Compound & System & Functional & Remark & Product-state energy with the free molecule plus empty glass as the zero of energy (negative = more stable) [eV] \\
\hline
amorphous phase of La2Si2O7 & reaction La-O + H2O → La-OH + H-O of one molecule with one La-O bond, one typical site with d(La–O) = 2.51 Å, CN(attacked La) = 7 O, CN(leaving O) = 1 Si + 2 La, angles at O = 97° and 136° to this bond & rev-vdW-DF2 on r2SCAN+rVV10 geometries & the same calculation in r2SCAN+rVV10 missed its lab check on reaction energies; a learned potential made the glass; other bonds change too; the search is unsure in glasses with a metal & 0.30 \\